Calculated properties

Ca10(AsO4)6S [P-3] | HSE06 | calculated energy gap: 4.44 eV
titanium triselenide (TiSe3) [P2_1/m] | HSE06 | calculated energy gap: 0.51 eV
rubidium sodium iodide (RbNa4I5) [C2/m] | r²SCAN+rVV10 | calculated energy gap: 4.30 eV
strontium manganese iridium oxide (Sr2MnIrO6) [I4/m] | HSE06 | calculated energy gap: 0.82 eV
SrLaNiRuO6 [Pc] | r²SCAN+U | calculated energy gap: 1.40 eV
C10H10N2O2S [Cc] | r²SCAN+rVV10 | calculated energy gap: 3.55 eV
AgSbSBr2 [Cmcm] | r²SCAN+rVV10 | calculated energy gap: 0.53 eV
barium vanadium sulfide (BaV10S16) [P-1] | HSE06 | calculated energy gap: 1.17 eV
cesium zinc arsenide (CsZn4As3) [P4/mmm] | HSE06 | calculated energy gap: 0.59 eV
filled skutterudite NpFe4P12 | HSE06 | calculated energy gap: 0.63 eV
strontium lanthanum tin oxide (SrLa2SnO6) [R3] | HSE06 | calculated energy gap: 5.10 eV
BaBePH [P3m1] | HSE06 | calculated energy gap: 2.08 eV
Hf13S24 [P-1] | r2SCAN | calculated energy gap: 0.00 eV
YNi3Al9 intermetallic [R32] | r2SCAN | calculated energy gap: 0.00 eV
YRhO3 [Pnma] | HSE06 | calculated energy gap: 2.63 eV
potassium sodium ruthenium fluoride (K2NaRuF6) [P2_1/c] | r2SCAN | calculated energy gap: 0.86 eV